Computed values

| compound | symmetry | method | result |
|---|---|---|---|
| Gd2O3 | R-3c | DFT (r2SCAN) | mean phonon frequency (Gd) 139 cm-1; mean phonon frequency (O) 370 cm-1 |
| NaClO4·H2O | C2/c | DFT (r2SCAN) | mean phonon frequency (Na) 183 cm-1; mean phonon frequency (H) 1681 cm-1; mean phonon frequency (Cl) 653 cm-1; mean phonon frequency (O) 455 cm-1 |
| Cs2SeCl6 | Fm-3m | r2SCAN+rVV10 | mean phonon frequency (Cs) 58 cm-1; mean phonon frequency (Se) 186 cm-1; mean phonon frequency (Cl) 151 cm-1 |
| CaScIrO6 | P-31c | DFT (r2SCAN) | mean phonon frequency (Ca) 194 cm-1; mean phonon frequency (Sc) 237 cm-1; mean phonon frequency (Ir) 194 cm-1; mean phonon frequency (O) 425 cm-1 |
| RbFeCl3 | C2/c | r2SCAN+U | mean phonon frequency (Rb) 51 cm-1; mean phonon frequency (Fe) 157 cm-1; mean phonon frequency (Cl) 152 cm-1 |
| SrSc3(BO3)4 | R32 | DFT (r2SCAN) | mean phonon frequency 491 cm-1; Debye temperature of the mean phonon frequency 943 K; widest phonon gap 203 cm-1; zero point energy 91.4 meV/atom; isochoric specific heat at 298 K 0.720 J/(g K) |
| BaSb2S4 | P21/c | r2SCAN+rVV10 | mean phonon frequency (Ba) 80 cm-1; mean phonon frequency (Sb) 113 cm-1; mean phonon frequency (S) 208 cm-1 |
| CuPt2RhO6 | Cmmm | DFT (r2SCAN) | mean phonon frequency (Cu) 155 cm-1; mean phonon frequency (Pt) 198 cm-1; mean phonon frequency (Rh) 225 cm-1; mean phonon frequency (O) 500 cm-1 |